| crystal | space group | functional | remark | E_mix (ref. HfTa2Si6 and NbTa2Si6, both C222) [meV per atom] |
|---|---|---|---|---|
| orthorhombic HfNbTa4Si12 | I222 | LAK | doubtful: it includes the strain energy of another functional's geometry | 0.657 |